Formula & Space group & System & Functional & Magnetic moment per atom [Bohr magnetons per atom] \\
\hline
CaCuF$_{6}$ & R$\bar{3}$ & +0.8% biaxial strain in the (0001) plane & r2SCAN+D3(BJ)-ATM & 0.1 \\